DFT results

* interstitial H in amorphous In-Ga oxide (In:Ga = 2:1): HSE06 (remark: a learned potential made the glass; probably too shallow; leaves out levels buried in the valence band) std. dev. over sites of the occupied H KS level, charge -1 0.17 eV
* gas-phase reaction Se(SH)2 → Se(SH) + SH: ωB97M(2)//PBE0-D3(BJ) (remark: not checked against measurements) BDE_298 216.5 kJ/mol
* Zn and Ti co-doped wurtzite AlN (8.33% and 8.33% of cation sites, respectively), zero stress, one Al40Zn4Ti4N48 special quasirandom structure (SQS): r²SCAN (remark: the same calculation in r2SCAN+rVV10 missed its lab check) ε∞,⊥ 4.68, ion-clamped dielectric constant parallel to c 5.08
* surface reaction Ti(NH3)F2(ads) → Ti(NH2)(HF)F(ads) on TiN(100) with N/Ti termination: harmonic transition-state theory on RPBE//rev-vdW-DF2 (remark: probably too high; only an estimate, as no saddle converged) 200 °C forward rate constant, log10(k/s⁻¹) -10.3, 300 °C forward rate constant, log10(k/s⁻¹) -6.1, 400 °C forward rate constant, log10(k/s⁻¹) -3.1, decadic logarithm of the backward rate coefficient in s⁻¹ at 300 °C 6.6
* gaseous PHF2, name: difluorophosphine: ωB97M-V//ωB97X-D3(BJ) P(3p) character of the hole left by vertical ionisation 45 %, F(2p) character of the hole left by vertical ionisation 21 %, P(3s) character of the hole left by vertical ionisation 18 %, H(1s) character of the hole left by vertical ionisation 12 %, RMS radius of the orbital vacated by vertical ionization 1.4 Å
* the gas-phase dissociative electron attachment e⁻ + SiClBrI2 → SiClI2 + Br⁻: r²SCAN-D4//ωB97X-D3(BJ) (remark: not checked against measurements) thermochemical threshold at 0 K 0.24 eV
* a-ZrO2 between two TiN(001) contacts, O atom (bonded to 2 Zr at 1.99 to 2.16 Å and 1 Ti at 2.03 Å; 2.0 Å into the amorphous ZrO2 from the electrode's outer plane) in a stack: r²SCAN ΔSCF (remark: atoms' shifts narrowly missed their lab check; one small model of the interface; the stack has a lower, rebuilt form; the oxide's binding energies are probably too high) binding energy of the oxygen 1s core level from the Fermi energy, calibrated using one experimental line 530.46 eV
* Si-doped antipolar orthorhombic Pbca ZrO2 with 6.25% of the cation sites occupied by Si, film constrained in plane to the (111) net of the polar phase, biaxially strained by -2%, own lowest-energy orientation, alloy modeled by one Zr30Si2O64 SQS: PBEsol (remark: not checked against measurements) shortest lattice parameter of the pseudocubic cell 4.994 Å, intermediate axis length of the pseudocubic unit cell 5.058 Å, maximum pseudocubic lattice parameter 5.190 Å
* amorphous Si3N4 surface with 4.3 NH2 nm⁻² and 4.3 NH nm⁻², reaction SiMe3(NHSiMe3) → hmds* + H* (by N-H scission, opening one of the surface's Si-N bonds; SiMe3(NHSiMe3) = hexamethyldisilazane), lateral cell area: 1.16 nm²: rev-vdW-DF2//r²SCAN+rVV10 (remark: r2SCAN+rVV10 missed its lab check on barriers; its edge-sharing tetrahedra may be unusually reactive; one patch of a glass that a learned potential made; the saddle covers only part of the step; the slab has a lower form) activation energy from the adsorbed state 1.95 eV, transition-state level, with the zero of energy at the separated reactants 1.21 eV
* cleavage of the In–O bond of the indium silicate cluster model In(OH)2(H2O)-OSi(OH)3 by OH⁻ in water, 3 additional explicit water molecules, 1 M etchant, hydrolysis: r²SCAN-D4/SMD//B3LYP-D4 (remark: this method missed its lab check; includes the metal's uptake of water; the metal may hold too few waters; forms with a further bridge, which can be much lower, were left out) ΔG(separated reactants → reactant complex) at 25 °C -69.4 kJ/mol, free energy barrier to In–O bond breaking measured from the isolated reactants at 25 °C -44.1 kJ/mol, product-complex free energy at 25 °C, referenced to the free reactants -50.7 kJ/mol
* bare Mo(110) slab, reaction MoO2Cl2 → MoOCl2* + O* at a full inhibitor layer of aniline (bound by aniline → C6H6N* + ½ H2; 2.6 per nm²), 1.54 nm² surface unit cell, gas-phase pressure of 10 Pa: transition-state theory on r²SCAN+rVV10 (remark: not checked against measurements; the adsorbed precursor is ionized, so this holds only at about one per cell; the inhibitors move aside, over an unknown barrier; with estimated vibrations) Arrhenius activation energy of the surface reaction starting from the adsorbed state at 400 °C 0.16 eV, base-10 logarithm of the Arrhenius A factor for reaction from the adsorbed precursor state in s⁻¹ at 400 °C 11.5, log10 of the rate constant from the adsorbed state in s⁻¹ at 400 °C 10.3, log10 of forward reaction events per site per second at 400 °C, disregarding the reverse reaction 4.1
* short-circuited TiN(111)/Hf0.5Zr0.5O2(001)/TiN(111) capacitor with a polar Pca2_1 film and Ti-terminated electrodes, 8 cation planes thick, ordered alloy, rock-salt TiN strained to fit the film, abrupt single-domain model, polarization counted from cubic fluorite, with 1 O removed for each outermost cation at its top interface, polarized toward the top interface, at the interface that the polarization points away from: r²SCAN+rVV10 (remark: not checked against measurements) interlayer spacing between the last cation layer of the film and the first electrode layer 2.76 Å, buckling Δz of the first electrode plane 0.17 Å, electrode Bader charge (half nearest the interface) 6.11 e/nm², Bader atomic charge averaged over the film's outermost O atoms -1.40 e, signed distance from the film's outermost cation plane to its outermost oxygen atom (outward positive) 1.66 Å
* non-crystalline La2Hf2O7: HSE06 on r²SCAN+rVV10 cells (remark: a learned potential made the glass) computed electronic gap with band tails included 5.19 eV
* gaseous Pt(CO)3(NH3), name: amminetricarbonylplatinum: binary-encounter-Bethe (BEB) theory on Hartree-Fock orbitals with an ωB97M-V threshold (remark: not checked against measurements; Hartree-Fock's electronic state may differ from DFT's) maximum total electron ionization cross section σ_max 17.1 Å², electron energy at the ionization cross section maximum 86 eV
* dissociation of SbO2Br into SbO2 and Br in the gas phase: B2GP-PLYP-D3(BJ)//ωB97X-D3(BJ) (remark: not checked against measurements) bond cleavage energy at 0 K 2.14 eV
* α-quartz silica (space group P3221, No. 154), Si monovacancy, charge -3, spin 1/2, about C1 symmetry, nucleus: O with 1 Si at 1.61 Å, with the most spin: PBEsol on HSE06 geometries (remark: HSE06, which gave the structure, may spread the hole too far) isotropic ¹⁷O HFCC -49.2 MHz, axial component of the ¹⁷O hyperfine tensor, (A∥ − A_iso)/2 -86.0 MHz, nuclear quadrupole coupling constant of ¹⁷O -8.87 MHz, spin density integrated over the atom's Voronoi cell 0.578 electrons
* hafnium silicate (space group I41/amd, No. 141), complex formed by an O monovacancy and interstitial H, charge -2, spin 1/2, about C1 symmetry, nucleus: O with 1 Si at 1.62 Å and 2 Hf at 2.09 to 2.27 Å, 2.27 Å from the atom with the most spin: HSE06 principal component of A(¹⁷O) with the smallest absolute value -2.31 MHz, ¹⁷O A-tensor eigenvalue of intermediate magnitude -2.74 MHz, largest-magnitude principal value of the ¹⁷O hyperfine tensor -14.0 MHz, core-polarization contribution to the ¹⁷O isotropic hyperfine coupling constant 2.49 MHz
* gaseous MeCH=NH, name: ethanimine: ωB97X-D3(BJ) Hirshfeld partial charge on the CH3 unit 0.06 e, Hirshfeld partial charge on the CH unit 0.09 e, Hirshfeld partial charge on the NH unit -0.14 e
* InF3(01-12), reaction In(py)* + 3 F* → In vacancy + InF3(py)(g) (py = pyridine) at a top In atom (originally bonded to 6 F), 1.17 nm² cell: rev-vdW-DF2//r²SCAN+rVV10 (remark: not checked against measurements) etch product desorption energy 3.89 eV
* (Y,Sc):HfO2, tetragonal P42/nmc, 3.12% Y plus 3.12% Sc cation-site substitution with compensating vacancies on 1.56% of O sites, zero stress, one Hf30YScO63 special quasirandom structure (SQS): HSE06 (remark: not checked against measurements; the tetragonal cell is distorted, and is tetragonal only on average) one third of the trace of the optical dielectric tensor 4.36
* Si–Si oxidation in SiF3–SiH3 (Si cluster model) by CH3COOOH(aq), with 3 extra water molecules treated explicitly, 1 mol L⁻¹ etchant, oxidation via a multistep mechanism: LC-ωPBE-D3(BJ)/SMD//B3LYP-D4 (remark: this method missed its lab check) ΔG(separated reactants → reactant complex) at 25 °C 30.2 kJ/mol, activation free energy ΔG‡ from the isolated reactants to TS1 at 25 °C (H transfer with formation of the Si-O bond) 36.0 kJ/mol, ΔG(separated reactants → intermediate adduct) at 25 °C 28.9 kJ/mol, free energy of the second transition state (Si–O bond forming, Si–Si and O–O bonds breaking, hydrogen transfer) with respect to the isolated reactants at 25 °C 71.8 kJ/mol, product-complex free energy at 25 °C, referenced to the free reactants -515.2 kJ/mol
* IGZO (space group P2/m, No. 10), complex formed by Li substituting for Zn and an O monovacancy, Ga and Zn ordered in rows, charge -1, on the O site with 1 Zn at 1.98 Å and 3 In at 2.15 to 2.17 Å, atom: Li with 4 O at 1.92 to 2.05 Å, part of the defect: r²SCAN (remark: the vacancy's electrons may be shared out unevenly) net Bader charge on Li in the ground state 0.86 e
* cubic aluminum phosphide, Y substituting for Al, neutral charge state: r²SCAN Y self-force constant (same in all directions) 11.0 eV/Å²
* pair of neutral F and Nb atoms in vacuum, lowest state found, positive when the dipole vector (− to +) points toward Nb: scalar-relativistic r²SCAN dipole moment function μ(R) at R = 0.5 Å 2.74 D, dipole moment function μ(R) at R = 0.6 Å 0.60 D, dipole moment function μ(R) at R = 0.7 Å -1.95 D, dipole moment function μ(R) at R = 0.8 Å -2.69 D, dipole moment function μ(R) at R = 0.9 Å -3.18 D, dipole moment function μ(R) at R = 1 Å -2.98 D
* missing oxygen atom in amorphous Ga-Zn oxide with an Ga-to-Zn atomic ratio of 1:5, number of atoms: 150, sample index: 6: HSE06 + transition-state theory with r²SCAN prefactors (remark: a learned potential made the glass; not checked against measurements; corrected for the glass's own relaxation) log10 of the defect diffusivity in cm²/s, charge +2, 100 °C -18.7, log10 of the defect diffusivity in cm²/s, charge +2, 200 °C -15.1, log10 of the defect diffusivity in cm²/s, charge +2, 300 °C -12.7, log10 of the defect diffusivity in cm²/s, charge +2, 400 °C -11.1
* CH3CN on the Al/Ni-terminated (110) surface of NiAl: r²SCAN+rVV10//rev-vdW-DF2 (remark: the same calculation in rev-vdW-DF2 missed its lab check on binding energies) harmonic free energy of adsorption at 10 Pa and 200 °C -0.14 eV, harmonic free energy of adsorption at 10 Pa and 300 °C 0.11 eV, harmonic free energy of adsorption at 10 Pa and 400 °C 0.36 eV
* gaseous ZnH(tBu): PBE0-D3(BJ) μ 0.41 D, energy of the highest occupied molecular orbital -6.60 eV, computed energy difference between the LUMO and the HOMO 6.14 eV, vibrational zero-point energy 332.1 kJ/mol, molar entropy under standard conditions of pressure, 298 K 343 J/(mol K), harmonic wavenumber of the strongest infrared band 1911 cm⁻¹
* zirconium disilicide (space group Cmcm, No. 63), no deviation from stoichiometry: PBEsol + transition-state theory with r²SCAN vibrations (remark: the same calculation in r2SCAN missed its lab check on diffusion in compounds; a lower path may exist) activation energy for net-transport (non-tracer) diffusion of whole formula units along the b axis at 300 °C 6.71 eV, common logarithm of the b-axis net-transport diffusivity (not the tracer value) of whole formula units in cm²/s at 100 °C -88.6, common logarithm of the b-axis net-transport diffusivity (not the tracer value) of whole formula units in cm²/s at 300 °C -57.0, common logarithm of the b-axis net-transport diffusivity (not the tracer value) of whole formula units in cm²/s at 400 °C -48.2
* Si(100)-(2×1) with two H per dimer, one on each dimer atom, reaction Si-H* + Hf(NEtMe)4 → Si-Hf(NEtMe)3* + HNEtMe (Hf(NEtMe)4 = tetrakis(ethylmethylamido)hafnium), 1.18 nm² surface unit cell, gas-phase pressure of 10 Pa: transition-state theory on optB88-vdW//r²SCAN+rVV10 (remark: r2SCAN+rVV10 missed its lab check on sticking probabilities; crowded by its periodic images) Arrhenius activation energy of the surface reaction starting from the adsorbed state at 250 °C 0.62 eV, log10 of the rate constant from the adsorbed state in s⁻¹ at 250 °C 6.8, log10 of the reaction probability at 250 °C -5.2
* gas-phase DEA reaction W(O)H + e⁻ → WO⁻ + H: r²SCAN-D4//ωB97X-D3(BJ) (remark: not checked against measurements) thermochemical threshold at 0 K 1.93 eV
* Ag (space group Fm-3m), Sb on Ag's site: PBEsol (remark: this method missed its lab check) elastic dipole P, with Pij = P δij (positive for expansion of the host) 5.8 eV
* a shorted capacitor of tetragonal (P4mm) PbTiO3 (001) between Pt(001) electrodes, 17 cation planes thick, ending in PbO, fcc Pt strained to fit the film, abrupt single-domain model, with Ca in place of all the outermost cations at its top interface, at the bottom electrode: PBEsol with a finer k-mesh on r²SCAN+rVV10 geometries (remark: the same calculation in r2SCAN+rVV10 missed its lab check; carriers spilled into the film in r2SCAN+rVV10, so barriers and fields reflect a pinned band edge, not the interface; includes any change in the interface's bonding) switching-induced shift of the electron injection barrier (P away from minus toward the electrode) 0.03 eV